Computed values

## Nb2CP (P6_3/mmc), Mo_Nb defect, 1 in 16
rev-vdW-DF2 results
density of states within about 0.4 eV of the Fermi energy: 0.364 states/eV per atom

## MoCrTe4 (P-6m2), v_Te[0] defect (next to 3 Cr), 24-atom cell
rev-vdW-DF2 results
density of states within about 0.4 eV of the Fermi energy: 0.344 states/eV per atom
DOS spin polarization near E_F: 37.05 %
total magnetic moment per cell: 8.017 μB
maximum spin magnetic moment on a single atom: 2.499 μB

## TaW3Se8 (Pmm2), Bi_Se defect (site 2 of 4), 12.5% Bi
r²SCAN results
density of states within about 0.4 eV of the Fermi energy: 0.225 states/eV per atom

## FePtPdNi (Pmmm), Ge substituting for Ni, 25% Ge
LAK results
density of states within about 0.4 eV of the Fermi energy: 0.683 states/eV per atom
DOS spin polarization near E_F: -65.15 %
total magnetic moment per cell: 18.83 μB
maximum spin magnetic moment on a single atom: 3.532 μB

## HfSn2Te3Se3, sheet
DFT-LDA results
density of states within about 0.4 eV of the Fermi energy: 0.294 states/eV per atom

## TiNbAlC (P-6m2)
r²SCAN results
density of states within about 0.4 eV of the Fermi energy: 0.321 states/eV per atom

## Ag5CuSn2 (Pmm2)
PBEsol+D3(BJ) results
density of states within about 0.4 eV of the Fermi energy: 0.265 states/eV per atom

## GeSi2C2Sn (P3m1)
optB88-vdW results
density of states within about 0.4 eV of the Fermi energy: 0.124 states/eV per atom

## Hf2ZrTiN4 (Cmmm), O_N defect (next to 4 Hf, 1 Ti and 1 Zr), 25% O
r²SCAN results
density of states within about 0.4 eV of the Fermi energy: 0.357 states/eV per atom

## TaIrO4 (Pmn2_1), vanadium substitutional on Ta, 1 in 4
r²SCAN results
density of states within about 0.4 eV of the Fermi energy: 0.253 states/eV per atom
DOS spin polarization near E_F: 10.50 %
total magnetic moment per cell: 1.89 μB
maximum spin magnetic moment on a single atom: 1.472 μB

## TiW2 (Cmmm), W_Ti[0] defect, 36-atom cell
GGA-PBE results
density of states within about 0.4 eV of the Fermi energy: 0.875 states/eV per atom

## ZrIrNi2Si4 (Pm)
GGA-PBEsol results
density of states within about 0.4 eV of the Fermi energy: 0.374 states/eV per atom

## WSiC2 (P3m1)
MS2 results
density of states within about 0.4 eV of the Fermi energy: 0.289 states/eV per atom

## ZrWAl6 (C2/m), Sn_Al defect (next to 8 Al, 2 W and 2 Zr), under +1% of biaxial strain in the (001) plane ({101} on the underlying tetragonal axes), 2.78% Sn
r²SCAN results
density of states within about 0.4 eV of the Fermi energy: 0.276 states/eV per atom

## Nb2WMoS8 (Pmm2)
rev-vdW-DF2 results
density of states within about 0.4 eV of the Fermi energy: 0.382 states/eV per atom

## BiPd (P6_3/mmc)
r²SCAN results
density of states within about 0.4 eV of the Fermi energy: 0.465 states/eV per atom

## Y2C2IBr, P_Br defect in a sheet, 1 in 4
vdW-DF2 results
density of states within about 0.4 eV of the Fermi energy: 0.286 states/eV per atom

## Zr2CSn MAX phase (P6_3/mmc), B_C defect, 1 in 8
DFT-LDA results
density of states within about 0.4 eV of the Fermi energy: 0.378 states/eV per atom

## Li2AgSn (F-43m)
rVV10 results
density of states within about 0.4 eV of the Fermi energy: 0.259 states/eV per atom

## MnP-type PdGe (Pnma), (010) surface, 5.4 Å film
GGA-PBEsol results
density of states within about 0.4 eV of the Fermi energy: 0.445 states/eV per atom

## LaRh3B2 (P6/mmm)
r²SCAN results
density of states within about 0.4 eV of the Fermi energy: 0.422 states/eV per atom

## HfZrC2 (Pmmn), v_Zr[0] defect, 32-atom cell
LAK results
density of states within about 0.4 eV of the Fermi energy: 0.231 states/eV per atom

## HfTaNbC3 (Imm2)
r²SCAN results
density of states within about 0.4 eV of the Fermi energy: 0.274 states/eV per atom

## Co3NiSi8 (Pm-3m), v_Co[0] defect, 24-atom cell
GGA-PBE results
density of states within about 0.4 eV of the Fermi energy: 0.284 states/eV per atom

## Hf3Ni2Si3 (Cmcm)
GGA-PBEsol results
density of states within about 0.4 eV of the Fermi energy: 0.484 states/eV per atom

## Ag4Pb2SiGeS8 (C2)
DFT-LDA results
density of states within about 0.4 eV of the Fermi energy: 0.119 states/eV per atom

## TaWMo2Se8 (Pmm2), v_Mo[0] defect (site 1 of 2), 24-atom cell
optB88-vdW results
density of states within about 0.4 eV of the Fermi energy: 0.295 states/eV per atom

## YNbV5Sn6 (Cmm2)
DFT-LDA results
density of states within about 0.4 eV of the Fermi energy: 0.661 states/eV per atom

## Sn3GeTe3SSe4, sheet
GGA-PBEsol results
remark: doubtful
density of states within about 0.4 eV of the Fermi energy: 0.365 states/eV per atom

## AuGa2 (Fm-3m), Ga_Au[0] defect, 24-atom cell
r²SCAN results
remark: doubtful
density of states within about 0.4 eV of the Fermi energy: 0.303 states/eV per atom

## AuCuSb2 (P-3m1), Ag substituting for Cu, 1 in 9
GGA-PBE results
remark: doubtful: the k-mesh, or the interpolation on it, may be too coarse
density of states within about 0.4 eV of the Fermi energy: 0.392 states/eV per atom

## LiMoC2 (R-3m), W_Mo defect, 1 in 7
GGA-PBEsol results
density of states within about 0.4 eV of the Fermi energy: 0.369 states/eV per atom